Simulation summary

The reaction O-AlMe(OiPr)* + NH2 → O-Al(OiPr)(CH2)* + NH3 (hydrogen abstraction by a radical; following O-H* + AlMe2(OiPr) → O-AlMe(OiPr)* + CH4; the grafted Al is bonded to one O and one OH of the surface) on α-cristobalite SiO2(101) slab with 4.9 single Si–OH groups per square nanometer of surface (1.63 nm² supercell) was studied in r2SCAN+rVV10 (remark: no other adsorption site was searched), where its ΔE_ZPE for reactant adsorption before reaction equals 0.01 eV. The etch step (*Si)2(*SiCl)SiCl + Cl2(g) → (*Si)2SiCl2 + *SiCl2 (Cl2 breaking the Si-Si dimer bond) on Si(100)-(2×1) surface with every surface dimer terminated by one Cl per atom (1.18 nm² surface cell) was studied in r2SCAN+rVV10, where its zero-point vibrational energy correction to the adsorption energy before reaction equals 0.01 eV and its change in zero-point energy from the separated reactants to the product equals 0.05 eV.